Calculated properties

At the r2SCAN+rVV10 level, Ce-doped o-ZrO2 (Pca2₁) at 12.5% of the cation sites, with the dopants layered in successive adjacent cation planes perpendicular to a (Zr28Ce4O64 supercell, zero stress) shows a mass per unit volume of 6.167 g/cm3 and an effective frequency of the polar lattice vibrations of 289 cm-1.
According to r2SCAN with semicore states, an O atom (bonded to 4 In at 2.11 to 2.32 Å) in In-Ga-Zn oxide (amorphous, 2:3:1 metal atomic ratio) (melt-quench model no. 5, without defects) (remark: such values missed their lab check; a learned potential made the glass) has a nuclear quadrupole coupling constant C_Q of ¹⁷O of 4.42 MHz.
At the DD-r2SCAN level, the Sn-N pair (Sn_{Hf}–N_{i}) in monoclinic HfO2 (ground-state configuration in each charge state) (remark: not checked against measurements) shows a (0/-) CTL above the VBM of 3.02 eV, a pressure coefficient of ε(0/-1) − EV of 14 meV/GPa and a linear pressure coefficient of E_CBM − ε(0/-1) of -7 meV/GPa.
According to B3LYP-D4/C-PCM, TS1 of aqueous Si-N bond scission by H2O in the SiN cluster model SiF3-N(SiH3)2 (2 further explicit waters, in pure water, associative path; at this point: Si-O forms) has a distance between the central Si and the leaving N of 1.683 Å, a magnitude of the imaginary vibrational frequency of 118 cm-1, a length of the forming Si–O bond of 2.550 Å and an attack angle relative to the bond to the leaving group of 81 degrees.
At the r2SCAN-D4//ωB97X-D3(BJ) level, the gas-phase dissociative electron attachment e⁻ + NbF4(NEtMe) → NbF3(NEtMe) + F⁻ (remark: not checked against measurements) shows a thermochemical onset at 0 K of 2.20 eV.
At the RPBE//r2SCAN+rVV10 level, the etch reaction SrF2(s) + PEt3(g) → SrF2(PEt3)(g) of bulk SrF2 in Fm-3m (remark: only r2SCAN+rVV10 has a lab check's verdict) shows an overall reaction energy per removed atom of 2.72 eV.
According to HISS, a Si dangling bond (backed by three O) with Sb in place of the Si near the interface of SiO2 on Si0.75Ge0.25(110) strained to Si (4.3 Å into the amorphous SiO2 from interface 2) (remark: one site in one model; not checked against measurements) has a passivation reaction energy (negative if exothermic) exchanging atoms with rhombohedral Sb and Si (Fermi level at mid-gap of Si0.75Ge0.25) of 2.05 eV.
At the HSE06 ΔSCF level, a Hf atom (bonded to 5 O at 1.91 to 2.17 Å; 2.5 Å from the defect's centre; at the SiO2/HfO2 interface nearest the channel's upper face) at an O vacancy (charge 0; 0.9 Å into the amorphous SiO2 from the SiO2/HfO2 interface nearest the channel's upper face) in a stack of HfO2 on Si(001) with an interfacial SiO2 layer (remark: atoms' shifts narrowly missed their lab check; one small model of the interface; includes a wider rearrangement of the stack; its carriers may lie in a trap of the stack's own; atoms move off their sites; a lower structure may be missing; without the defect, a final state kept from drawing electrons into an empty level; a final state kept from drawing electrons into an empty level; the frozen core made Hf's shifts 21% too large in test molecules) shows a Hf 4f chemical shift relative to the same atom in the absence of the defect of 0.19 eV.
According to DD-PBE0 on r2SCAN geometries, an extra Ni atom in amorphous GeS2 (charge 0, mean over cells) (remark: not checked against measurements; a learned potential made the glass; the guest binds to a flaw of the glass in some cells; charge or spin leaves the guest in some cells) has a migration barrier over 10 Å from the lowest-energy site of 1.63 eV.
According to r²SCAN, an extra Ir atom in amorphous Na2Si2O5 (charge +3, mean over cells' lowest sites) (remark: this method missed its lab check; a learned potential made the glass) has a NN distance around Ir of 1.91 Å.
At the ωB97M-V//r2SCAN+rVV10 level, N adsorbed on the clean m-ZrO2(001) surface (adsorbate loading of 0.93 per nm²) (remark: not checked against measurements; distant slab atoms move, so it may depend on the cell's size; the surface is metastable, as it has a lower form; a bond of the surface opens) shows an adsorption energy, defined as E(adsorbate/surface) − E(surface) − E(free adsorbate) of -2.26 eV and an Ead referenced to 0.5 N2 of 2.75 eV.
At the r2SCAN on r2SCAN+rVV10 geometries level, a surface Ta atom (bonded to 10 Ta, and to Si of the adsorbate; level with the adsorbate-free surface's top heavy atom) beside reacted SiHMe3 (split into C3H9Si (on Ta) and H (on Ta)) on bare Ta(110) (coverage 0.81 per nm²) (remark: other products may be lower) shows an atoms-in-molecules (AIM) charge on Ta in the ground state of 0.09 e and a Bader charge of Ta with the core hole (hole charge included) of -0.67 e.
According to HISS + transition-state theory with a kT/h prefactor, an O vacancy near the HfO2/SiO2/Si0.75Ge0.25(001) interface (Si0.75Ge0.25 strained to Si) (2.6 Å into the amorphous SiO2 from interface 1, the upper (001) face of Si0.75Ge0.25 against SiO2, total charge 0, reaction: among the atoms of Si-Si + HF, a step that breaks F-H and forms Hf-O, O-Hf, Si-H and Si-F) (remark: one path at one site in one model; a more direct path may be much lower; the reactants have a lower arrangement; not checked against measurements) has a common logarithm of the forward rate coefficient in s⁻¹, with zero-point correction, at 125 °C of 3.9 and a common logarithm of the forward rate coefficient in s⁻¹, with zero-point correction, at 400 °C of 7.8.
At the LAK on r2SCAN geometries level, an O atom (bonded to 3 Ga; 3.18 Å from the defect) at interstitial H (charge -1; as a hydroxyl; nearest metals Ga at 2.4 Å, In at 2.6 Å, Ga at 2.6 Å, Ga at 2.9 Å and In at 3.2 Å) in amorphous ternary oxide containing indium and gallium in a mole ratio of 1 to 5 (remark: such values missed their lab check; a learned potential made the glass; metals trap two of the electrons, and in HSE06 such forms are almost never as stable as charge +1; includes a lasting rearrangement of the glass) shows a nuclear quadrupole coupling constant C_Q of ¹⁷O of 6.21 MHz.
At the rev-vdW-DF2 level, the band of the Si-O stretch of OH bonded to Si (mixed with the motion of the slab's own bonds; bend of OH bonded to Si; the lower in wavenumber of 2 such; 2 modes per cell) at the reacting site after the step O-Hf(C5H5)2Cl* + H2O → O-Hf(C5H5)2(OH)* + HCl (earlier: HfCp2Cl2 binds at O-H and loses Cl as HCl) on α-cristobalite SiO2(101) with 4.9 single silanols per nm² (1.6 nm² cell) (remark: such values missed their lab check in r2SCAN+rVV10; the product may have lower forms) shows an intensity-weighted mean harmonic frequency of 879 cm-1.
At the HSE06 level, N on Se's site next to a vacancy of Se in zinc-blende ZnSe in F-43m (in its lowest form at each charge) (remark: not checked against measurements) shows a lowest principal elastic dipole moment at charge -1 and EF = Ev (positive sign: defect expands the lattice) of -23.7 eV, an intermediate principal value of the force dipole tensor (elastic dipole, positive for dilation of the crystal) in the -1 charge state, EF at the valence band top of -23.4 eV and a P_max(q = -1, EF = E_VBM), largest eigenvalue of the elastic dipole tensor (positive = expansion) of -14.1 eV.
According to PBE0-D3(BJ)/SMD//B3LYP-D4, the aqueous cleavage of the Ge-O bond of GeH(SiH3)2-OH (a cluster model of SiGe) by acid hydrolysis with H3O⁺ (3 further explicit waters, etchant at 1 mol/L, associative path) (remark: this method missed its lab check) has a ΔG(separated reactants → reactant complex) at 25 °C of 16.7 kJ mol⁻¹, a Gibbs energy of the addition intermediate at 25 °C measured from the isolated reactants of 27.4 kJ mol⁻¹, a Gibbs free energy of TS2 (Ge–O bond cleavage with H transfer) relative to the separated reactants at 25 °C of 26.3 kJ mol⁻¹ and a free energy of the product complex with respect to the isolated reactants at 25 °C of 16.5 kJ mol⁻¹.
According to LAK on r2SCAN geometries, a Ga atom (bonded to 4 O; 3.83 Å from the defect) at interstitial H (charge -1; as H on metal; nearest metals Zn at 1.7 Å, Zn at 1.8 Å, Zn at 2.3 Å, Zn at 2.4 Å and Zn at 2.7 Å) in amorphous ternary oxide containing gallium and zinc in a mole ratio of 1 to 1 (remark: such values missed their lab check; a learned potential made the glass; usually not the lowest form at this charge; includes a lasting rearrangement of the glass) has a ⁷¹Ga C_Q of -19.1 MHz.
At the harmonic transition-state theory on optB88-vdW//rev-vdW-DF2 level, the Ir(100) surface reaction cyclo[CH2CH2CH2CHCH2CH2CHCH]* → 1,5-cyclooctadiene* + H* (cod: 1,5-cyclooctadiene) (remark: the same calculation in rev-vdW-DF2 missed its lab check on barriers) shows a log10(k1/s⁻¹), forward step, T = 200 °C of 8.7, a log10(k1/s⁻¹), forward step, T = 300 °C of 9.5, a log10(k1/s⁻¹), forward step, T = 400 °C of 10.1 and a log₁₀(k_−1/s⁻¹), reverse step, per site with θ = 1 for each reacting adsorbate, T = 300 °C of 4.0.
At the RPBE level, one adsorbed Au atom on an Ni(100) substrate (remark: the same calculation in r2SCAN+rVV10 missed its lab check on barriers) shows a surface migration energy by the hopping mechanism, easiest direction of 0.457 eV.
According to LAK on r2SCAN geometries, an In atom (bonded to 6 O; 2.99 Å from the defect) at interstitial H (charge +1; as a hydroxyl; nearest metals In at 2.7 Å, In at 2.7 Å, In at 2.8 Å, In at 2.9 Å and In at 3.0 Å) in amorphous ternary oxide containing indium and gallium in a mole ratio of 3 to 1 (remark: such values missed their lab check, which had only other elements; a learned potential made the glass; includes a lasting rearrangement of the glass) has a ¹¹⁵In NQCC (C_Q) of 310 MHz.
At the rev-vdW-DF2 level, splitting of CHCHCCHCHCHC* into co-products CCHCHCHC* and C2H2* on the (111) face of platinum (remark: this method missed its lab check) shows an ETS − EIS, with the adsorbed reactant as initial state of 1.36 eV.
At the transition-state theory on HSE06-D3(BJ)//r2SCAN+rVV10 level, the etch step CHF3(g) → CHF2 (on 1 As) + F (on 1 In) (CHF3 breaking its C-F bond) on bare InAs(110) (1.57 nm² cell) (remark: not checked against measurements) shows a log base 10 of the number of barrier crossings per second per open site from the gas at 25 °C and 1 Torr of -19.6, a log base 10 of the number of barrier crossings per second per open site from the gas at 250 °C and 1 Torr of -10.4, a log base 10 of the number of barrier crossings per second per open site from the gas at 600 °C and 1 Torr of -5.3, a log10 of the elementary-step rate constant in s⁻¹ from the adsorbed state at T = 25 °C of -13.5, a log10 of the elementary-step rate constant in s⁻¹ from the adsorbed state at T = 250 °C of -2.7 and a log10 of the elementary-step rate constant in s⁻¹ from the adsorbed state at T = 600 °C of 3.1.
According to r²SCAN, a suspended 0.56 nm diameter [110]-oriented nanowire of Al3Zr in I4/mmm (Strukturbericht D0₂₃, 8 atoms per translational repeat, stoichiometry Al6Zr2) (remark: partly reconstructed from the ideal cut; magnetic here, unlike the bulk, perhaps spuriously) has a largest local magnetic moment on any atom of 0.37 μB, an algebraically smallest magnetic moment on any atom (largest moment defined as positive) of -0.01 μB and a summed site magnetic moments Σm_i per 8-atom cell of 0.76 μB.